Simulation summary

Si6TaVZr [#3]
functional: RPBE
average DOS within approximately ±0.2 eV of the Fermi level: 0.268 states/eV per atom

AsCs2PTi [#71]
functional: DFT-PBE
average DOS within approximately ±0.2 eV of the Fermi level: 0.457 states/eV per atom
spin polarisation in the vicinity of the Fermi level: -6.52 %
maximum local spin moment: 0.622 μB

LaNaS6Sn2 [#123]
functional: DFT-PBEsol
average DOS within approximately ±0.2 eV of the Fermi level: 0.179 states/eV per atom

CuO, nanosheet
functional: DFT-PBE
average DOS within approximately ±0.2 eV of the Fermi level: 0.546 states/eV per atom

HfN3TiV [#156]
functional: DFT (LDA)
average DOS within approximately ±0.2 eV of the Fermi level: 0.491 states/eV per atom

CoGe2Ni3Si2 [#6], +1.5% uniaxial deformation along [001], cell otherwise fixed
functional: DFT-r2SCAN
average DOS within approximately ±0.2 eV of the Fermi level: 0.291 states/eV per atom

ordered Zr0.5Ti0.5N [#123], (110) plane strained biaxially by +1%
functional: DFT-PBE
average DOS within approximately ±0.2 eV of the Fermi level: 0.419 states/eV per atom
Fermi-surface average of v_F: 7.261 10⁵ m/s
ΔE vs. the undeformed cell: 4.110 meV per atom
direction-averaged in-plane stress σ_ip (positive for tension): 5.766 GPa

ordered CuS0.6Se0.4 [#160]
functional: rSCAN
average DOS within approximately ±0.2 eV of the Fermi level: 0.837 states/eV per atom

rock-salt ZrN [Fm-3m]
functional: DFT-PBE
average DOS within approximately ±0.2 eV of the Fermi level: 0.342 states/eV per atom
Fermi-surface average of v_F: 9.991 10⁵ m/s

MoN3Zr2 [#164], lattice fixed to that of Ti2MoN3
functional: DFT-PBEsol
average DOS within approximately ±0.2 eV of the Fermi level: 0.365 states/eV per atom

Si6TiWZr [#3], (001) plane strained biaxially by -0.75%
functional: DFT-r2SCAN
average DOS within approximately ±0.2 eV of the Fermi level: 0.232 states/eV per atom
ΔE vs. the undeformed cell: 2.192 meV per atom
direction-averaged in-plane stress σ_ip (positive for tension): -3.242 GPa

SiTi [#65]
functional: DFT-PBE
average DOS within approximately ±0.2 eV of the Fermi level: 0.594 states/eV per atom
Fermi-surface average of v_F: 4.473 10⁵ m/s